Computed values

compound	symmetry	functional	remark	result
hexagonal LiCaBO3	#189	r2SCAN meta-GGA	-	density 2.53 g/cm³; energy above competing phases 38 meV/atom; cohesive energy 5.90 eV/atom
Hf2Os3Si	P63/mmc	r2SCAN meta-GGA	-	net moment 0.00 μB per atom
orthorhombic strontium ytterbium hafnium oxide SrYbHf2O6	#26	r2SCAN meta-GGA	-	energy of formation -3.62 eV per atom
hexagonal MgAu2Ga intermetallic	#194	DFT (PBE)	-	shear modulus 34 GPa; Young's modulus 90 GPa
orthorhombic scandium manganese boride ScMnB4	#65	r2SCAN meta-GGA	-	largest atomic moment 1.74 μB; magnetisation 0.00 T; size of the spin polarisation at Fermi level 0.0 %; lead of parallel spins over the best other order -14 meV per magnetic atom
tetragonal actinium nickel oxide Ac4Ni3O9	#107	r2SCAN meta-GGA	-	net moment 0.00 μB per atom
hexagonal neodymium aluminum carbide NdAl3C3	#187	r2SCAN+rVV10	-	energy of formation -0.33 eV per atom
triclinic copper tin bromide Cu2SnBr6	#2	G0W0 with the Wannier-Mott model (from r2SCAN)	with the Wannier-Mott model standing in for that equation	calculated optical gap by G0W0 and the Bethe-Salpeter equation 0.38 eV
monoclinic lithium calcium hafnium oxide Li2CaHfO4	#13	r2SCAN meta-GGA	-	energy of formation -3.04 eV per atom
monoclinic sodium beryllium tin sulfide Na2BeSnS4	#7	r2SCAN meta-GGA	-	energy of formation -1.03 eV per atom
trigonal cesium bismuth zinc chloride Cs4BiZnCl3	#156	r2SCAN+rVV10	-	density 4.21 g/cm³; energy above competing phases 31 meV/atom; cohesive energy 2.91 eV/atom; states at Fermi level 0.01 per eV per atom
Ti3Nb2C	I4/mmm	r2SCAN meta-GGA	-	energy of formation -0.28 eV per atom
orthorhombic Sr2Ni2GeP	#62	r2SCAN+rVV10	the magnetic order is undecided	largest atomic moment 0.29 μB; magnetisation 0.08 T; size of the spin polarisation at Fermi level 25 %
cubic cesium potassium scandium fluoride Cs2KScF6	#225	DD-r2SCANH with spin-orbit coupling	-	calculated band gap 12.46 eV
orthorhombic sodium nickel oxide NaNiO2	#33	r2SCAN+U	-	net moment 0.00 μB per atom
cubic rubidium silver rhodium chloride Rb2AgRhCl6	#225	r2SCAN meta-GGA	-	volume 25.4 Å³ per atom